{"formula": "clean (111) surface of palladium", "case": "surface Pd atom (bonded to 9 Pd, and to Ti of the adsorbate; level with the adsorbate-free surface's top heavy atom; one of 3 alike) beside the adsorbed product of the step TiCl4 → TiCl3* + Cl*, coverage 0.95 per nm²", "xc": "PBEsol ΔSCF on r2SCAN+rVV10 geometries", "remark": "its lab check passed, but had no case like this; the product may have lower forms", "Pd 3d5/2 core-level binding energy (CLBE, Fermi-level reference, aligned to one measured peak) [eV]": 335.36, "Pd 3d5/2 CLS relative to the substrate component [eV]": 0.27}